[binary-encounter-Bethe (BEB) theory on G0W0 levels//ωB97X-D3(BJ)] gaseous Zr(OMe)4(OMe2), name: (dimethyl ether)tetramethoxozirconium (remark: not checked against measurements): total electron impact ionisation cross-section at 10 eV = 0.129 Å², total electron impact ionisation cross-section at 12 eV = 1.55 Å², total electron impact ionisation cross-section at 15 eV = 4.29 Å², total electron impact ionisation cross-section at 20 eV = 11.3 Å², total electron impact ionisation cross-section at 30 eV = 21.5 Å², total electron impact ionisation cross-section at 50 eV = 30.6 Å²
[binary-encounter-Bethe (BEB) theory on G0W0 levels//ωB97X-D3(BJ)] gaseous SbMe2(NHtBu), name: (tert-butylamido)dimethylantimony (remark: not checked against measurements): total electron impact ionisation cross-section at 10 eV = 0.560 Å², total electron impact ionisation cross-section at 12 eV = 1.59 Å², total electron impact ionisation cross-section at 15 eV = 4.35 Å², total electron impact ionisation cross-section at 20 eV = 10.4 Å², total electron impact ionisation cross-section at 30 eV = 18.8 Å², total electron impact ionisation cross-section at 50 eV = 25.1 Å²
[binary-encounter-Bethe (BEB) theory on Hartree-Fock orbitals with an ωB97M-V threshold] gaseous AsS2, name: arsenic disulfide (remark: not checked against measurements; its ionization threshold is unsure): total electron impact ionisation cross-section at 10 eV = 0.119 Å², total electron impact ionisation cross-section at 12 eV = 0.937 Å²
[binary-encounter-Bethe (BEB) theory on G0W0 levels//ωB97X-D3(BJ)] gaseous B(OMe)2, name: dimethoxoboron (remark: not checked against measurements): total electron impact ionisation cross-section at 10 eV = 0.203 Å², total electron impact ionisation cross-section at 12 eV = 0.462 Å², total electron impact ionisation cross-section at 15 eV = 1.32 Å², total electron impact ionisation cross-section at 20 eV = 3.47 Å², total electron impact ionisation cross-section at 30 eV = 7.02 Å², total electron impact ionisation cross-section at 50 eV = 10.2 Å²
[binary-encounter-Bethe (BEB) theory on G0W0 levels//ωB97X-D3(BJ)] gaseous MgPhCl, name: chloro(phenyl)magnesium (remark: not checked against measurements): total electron impact ionisation cross-section at 10 eV = 0.322 Å², total electron impact ionisation cross-section at 12 eV = 1.44 Å², total electron impact ionisation cross-section at 15 eV = 4.27 Å², total electron impact ionisation cross-section at 20 eV = 9.00 Å², total electron impact ionisation cross-section at 30 eV = 15.3 Å², total electron impact ionisation cross-section at 50 eV = 20.0 Å²
[binary-encounter-Bethe (BEB) theory on G0W0 levels//ωB97X-D3(BJ)] gaseous SCl, name: sulfur monochloride (remark: not checked against measurements): total electron impact ionisation cross-section at 10 eV = 0.0261 Å², total electron impact ionisation cross-section at 12 eV = 0.425 Å², total electron impact ionisation cross-section at 15 eV = 1.26 Å², total electron impact ionisation cross-section at 20 eV = 3.04 Å², total electron impact ionisation cross-section at 30 eV = 5.31 Å², total electron impact ionisation cross-section at 50 eV = 6.96 Å²
[binary-encounter-Bethe (BEB) theory on Hartree-Fock orbitals with an ωB97M-V threshold] gaseous AuBr2, name: gold dibromide (remark: not checked against measurements): total electron impact ionisation cross-section at 10 eV = 0.0107 Å², total electron impact ionisation cross-section at 12 eV = 0.366 Å²
[binary-encounter-Bethe (BEB) theory on G0W0 levels//ωB97X-D3(BJ)] gaseous TiH(iPr)3, name: hydridotriisopropyltitanium (remark: not checked against measurements): total electron impact ionisation cross-section at 10 eV = 0.622 Å², total electron impact ionisation cross-section at 12 eV = 1.83 Å², total electron impact ionisation cross-section at 15 eV = 5.32 Å², total electron impact ionisation cross-section at 20 eV = 12.9 Å², total electron impact ionisation cross-section at 30 eV = 23.3 Å², total electron impact ionisation cross-section at 50 eV = 31.3 Å²
[binary-encounter-Bethe (BEB) theory on Hartree-Fock orbitals with an ωB97M-V threshold] gaseous MoMeF2, name: difluoro(methyl)molybdenum (remark: not checked against measurements): total electron impact ionisation cross-section at 10 eV = 0.0573 Å², total electron impact ionisation cross-section at 12 eV = 0.249 Å²
[binary-encounter-Bethe (BEB) theory on G0W0 levels//ωB97X-D3(BJ)] gaseous S(OH)(OEt), name: ethoxo(hydroxo)sulfur (remark: not checked against measurements): total electron impact ionisation cross-section at 10 eV = 0.171 Å², total electron impact ionisation cross-section at 12 eV = 0.568 Å², total electron impact ionisation cross-section at 15 eV = 1.66 Å², total electron impact ionisation cross-section at 20 eV = 4.31 Å², total electron impact ionisation cross-section at 30 eV = 8.41 Å², total electron impact ionisation cross-section at 50 eV = 12.0 Å²
[binary-encounter-Bethe (BEB) theory on Hartree-Fock orbitals with an ωB97M-V threshold] gaseous Ni(OH)(dmap), name: (1-dimethylamino-2-propoxo)(hydroxo)nickel (remark: not checked against measurements; its ionization threshold is unsure): total electron impact ionisation cross-section at 10 eV = 0.0801 Å², total electron impact ionisation cross-section at 12 eV = 0.371 Å², total electron impact ionisation cross-section at 15 eV = 1.67 Å², total electron impact ionisation cross-section at 20 eV = 5.30 Å², total electron impact ionisation cross-section at 30 eV = 11.4 Å², total electron impact ionisation cross-section at 50 eV = 17.4 Å²
[binary-encounter-Bethe (BEB) theory on G0W0 levels//ωB97X-D3(BJ)] gaseous SiH2(NEt2)2, name: bis(diethylamino)silane (BDEAS) (remark: not checked against measurements): total electron impact ionisation cross-section at 10 eV = 0.541 Å², total electron impact ionisation cross-section at 12 eV = 1.28 Å², total electron impact ionisation cross-section at 15 eV = 4.46 Å², total electron impact ionisation cross-section at 20 eV = 11.9 Å², total electron impact ionisation cross-section at 30 eV = 22.7 Å², total electron impact ionisation cross-section at 50 eV = 31.2 Å²
[binary-encounter-Bethe (BEB) theory on Hartree-Fock orbitals with an ωB97M-V threshold] gaseous BMe2(tBu), name: (tert-butyl)dimethylborane (remark: not checked against measurements): total electron impact ionisation cross-section at 10 eV = 0.0369 Å², total electron impact ionisation cross-section at 12 eV = 0.346 Å², total electron impact ionisation cross-section at 15 eV = 1.63 Å², total electron impact ionisation cross-section at 20 eV = 5.85 Å², total electron impact ionisation cross-section at 30 eV = 12.1 Å², total electron impact ionisation cross-section at 50 eV = 17.3 Å²
[binary-encounter-Bethe (BEB) theory on G0W0 levels//ωB97X-D3(BJ)] gaseous Co(PF3)3, name: tris(trifluorophosphine)cobalt (remark: not checked against measurements): total electron impact ionisation cross-section at 10 eV = 0.261 Å², total electron impact ionisation cross-section at 12 eV = 0.736 Å², total electron impact ionisation cross-section at 15 eV = 1.58 Å², total electron impact ionisation cross-section at 20 eV = 4.14 Å², total electron impact ionisation cross-section at 30 eV = 10.5 Å², total electron impact ionisation cross-section at 50 eV = 17.5 Å²